Computed values

## tetragonal-phase (P4mm) PbTiO₃(001) with SrO-terminated SrRuO₃(001) top and bottom contacts shorted together, 17 cation planes thick, ending in TiO2, cubic perovskite SrRuO3 strained to fit the film, abrupt single-domain model, with Al in place of all the outermost cations at its top interface, polarized toward the top interface, reached by spontaneous reversal from the opposite polarity
LDA on r2SCAN+rVV10 geometries results
remark: the same calculation in HSE06 missed its lab check; sensitive to spin; carriers spilled into the film in r2SCAN+rVV10, so barriers and fields reflect a pinned band edge, not the interface
electron barrier Φe at the interface with negative bound polarization charge: 1.58 eV
n-type Schottky barrier with polarisation pointing towards the interface: 0.69 eV
hole injection barrier at the electrode from which the polarization points away: 0.02 eV
hole barrier height for polarization directed toward the interface: 0.91 eV